Simulation summary

With r2SCAN on HSE06 geometries, we obtain for the Al_Si-H_i associate in β-trisilicon tetranitride (P63/m) (charge -1, spin 1/2, about Cs symmetry, nucleus: N with 3 Si at 1.73 to 1.75 Å, 2.46 Å from the atom with the most spin) (remark: this charge is never the stable one; in a test radical the isotropic part was over 25% off the all-electron value) a ¹⁴N isotropic hyperfine coupling constant of 5.72 MHz and a ¹⁴N dipolar HFCC A_dip (A∥ = A_iso + 2A_dip) of 2.83 MHz.